First-principles data

B3LYP-D4/C-PCM with 12 explicit outer waters run on [Al(NH2OH)(H2O)5]3+ cation in aqueous media, octahedral, singlet, ligand bound by 1 O on N, protonated at amine N; ligand, in any protonation state: hydroxylamine finished: mean bond length from Al to the ligand's O on N = 1.871 Å, average aluminum–water bond length = 1.911 Å, number of H-bonds donated to outer-shell waters = 11, H-bond count with outer waters (solute as acceptor) = 1